MnTe (Fm-3m) by LDA (remark: not the ground state) -> bulk modulus B 56 GPa [observed: MnTe (P63/mmc): bulk modulus = 54 GPa]
HgCo5F12 (Cmmm) by r²SCAN -> largest local magnetic moment (spin contribution) 2.790 μ_B